Computed values

## P-4m2 CdZnTe2(100) [zincblende (110)] on Pnma LaYO3(001)
r2SCAN+rVV10 results
work of separation: 1.17 J/m²
shortest distance across: 1.94 Å

## Fd-3m LiZn(111) on Cm AlGa3N4(010) [wurtzite (11-20)]
r2SCAN+rVV10 results
remark: this method failed a lab check: work of separation
work of separation: 1.56 J/m²

## hexagonal Nb4AlC3 (0001) on a γ′-Cu3Al (001) substrate
r2SCAN+rVV10 results
work of separation: 3.91 J/m²
shortest distance across: 2.49 Å
contact potential: -0.23 eV

## Pb (111)/Ca-ended orthorhombic perovskite-type CaZrO3 (010)
r2SCAN+rVV10 results
remark: this method failed a lab check: a work of adhesion's change between two substrates
work of separation: 0.59 J/m²
work of adhesion (at most twice the metal's surface energy): 0.59 J/m²
contact angle: 75 degrees